Calculated properties

| Compound | System | Functional | Remark | Reaction Gibbs energy Δ_rG at 25 °C [kJ/mol] |
|---|---|---|---|---|
| the aqueous reaction HBr + Se(GeH3)(GeH2OH) → SeH(GeH3) + GeH2Br(OH) | undissociated molecules at 1 mol/L in pure water, no explicit solvent | LC-ωPBE-D3(BJ)/SMD//B3LYP-D4 | checked against only a few measurements | -27.1 |
| solution-phase reaction H2O2 + SiF(OH)2(GeH3) → H2O + SiF(OH)2(OGeH3) (solvent: water) | 1 mol dm⁻³ in pure water, undissociated forms, no explicit solvent | DLPNO-CCSD(T)/CBS//B3LYP-D4 plus ωB97M-V/SMD solvation | checked against only a few measurements | -480.0 |
| the aqueous reaction H7FO6Si5 (SMILES F[Si]12O[SiH2]O[SiH](O[SiH2]O1)O[SiH2]O2) + H3PO4 → H10FO10PSi5 (SMILES O=P(O)(O)O[Si]1(F)O[SiH2]O[SiH](O[SiH2]O)O[SiH2]O1) | undissociated molecules at 1 mol/L in pure water, no explicit solvent | r²SCAN-D4/SMD//B3LYP-D4 | checked against only a few measurements | 12.3 |
| solution-phase reaction H2O + Si(OH)3(CH2F) → CH3F + Si(OH)4 (solvent: water) | 1 mol dm⁻³ in pure water, undissociated forms, no explicit solvent | r²SCAN-D4/SMD//B3LYP-D4 | checked against only a few measurements | -125.3 |